1. Ce2Co2Si3Ge3 (C2): SOGGA11 mixing energy relative to CeCoGe₃ and CeCoSi₃ in the I4mm structure -1.216 meV per atom